AgSn4Sb5 in I4/mmm by r2SCAN -> electronic DOS in a window of about ±0.4 eV centered on the Fermi energy 0.473 states/eV per atom